First-principles data

Compound & Space group & Case & Functional & Remark & Result \\
\hline
wurtzite ZnO & P63mc & Mn on Zn's site, charge +1, spin 2, about Cs symmetry, nucleus: Zn with 4 O at 1.96 to 2.02 Å, 3.27 Å from the atom with the most spin, mean of 2 alike & PBEsol on HSE06 geometries & - & quadrupole coupling eQVzz/h of ⁶⁷Zn 7.97 MHz; net spin on the atom (in its Voronoi cell) 0.005 electrons \\
pair of neutral F and V atoms in vacuum & - & lowest of the calculated electronic states & scalar-relativistic r2SCAN & - & highest occupied orbital energy (0.4 Å apart) -4.25 eV; highest occupied orbital energy (0.45 Å apart) -3.97 eV; highest occupied orbital energy (0.5 Å apart) -3.48 eV; highest occupied orbital energy (0.6 Å apart) -3.34 eV; highest occupied orbital energy (0.7 Å apart) -3.02 eV; highest occupied orbital energy (0.8 Å apart) -2.37 eV \\
gas-phase reaction cyclo[C(CHCH2)CHCHCHCHCH] → cyclo[C(CHCH)CHCHCHCHCH] + H & - & - & a collision-limit estimate on CCSD(T)//PBE0-D3(BJ) with Lindemann falloff & not checked against measurements & log10 of an upper bound on the rate constant in s⁻¹ (300 °C, in 100 Pa of N2) -25.3 \\
atomic P adlayer on Co/Si-terminated CoSi2(110) & - & supercell area of 1.21 nm² & r2SCAN+rVV10//rev-vdW-DF2 & not checked against measurements; at best metastable in rev-vdW-DF2; lies above a mixture of thinner and denser layers in rev-vdW-DF2 & mean formation energy per adsorbate (15.7 per nm², against PH3(g) and H2(g)) -0.48 eV \\
adsorbate-free Si(001)-(2×1) & - & reaction H2O(g) → OH* + H* (dissociative adsorption) at neighbouring atoms of two dimers in one row (bare Ge and bare Ge), 2.36 nm² supercell & RPBE//r2SCAN+rVV10 & r2SCAN+rVV10 missed its lab check on barriers; a state with two lone dangling bonds may have a lower, spin-polarized form; the adsorbed state is at another site & activation barrier (from the adsorbed state) 1.08 eV \\
isolated Co adatom on a pseudomorphic Ru monolayer on Ta(110) & - & - & transition-state theory on r2SCAN+rVV10 & not checked against measurements; it's partly embedded in the top layer; functionals disagree on its spin; the slab's magnetism may be an artefact; the clean slab's structure differs between functionals; the added element's arrangement is assumed; the prefactor is assumed, and may be tenfold off & rate per path of hopping in the easiest direction (25 °C) 540 s⁻¹; rate per path of hopping in the easiest direction (100 °C) 72000 s⁻¹; rate per path of hopping in the easiest direction (250 °C) 2e+07 s⁻¹; rate per path of hopping in the easiest direction (400 °C) 4.9e+08 s⁻¹ \\
amorphous InGaZnO4 with a low mass density of 5.53 g cm⁻³ & - & O atom (bonded to 1 In and 2 Ga at 1.81 to 2.15 Å), no defects, quench #7 & LAK on r2SCAN geometries & such values missed their lab check; a learned potential made the glass & quadrupole coupling C_Q of ¹⁷O 5.13 MHz \\
hydroxylated β-Ga2O3(010), with 5.8 terminal OH and 5.8 bridging OH per nm² & - & band of the Ga-O stretch of OH bonded to Ga (the 3rd highest in wavenumber of 3 such; 2 modes per cell), 1.4 nm² cell & DFT-PBEsol & not checked against measurements; rough, from few k-points & infrared intensity (per cell, summed over both in-plane directions) 210 km/mol \\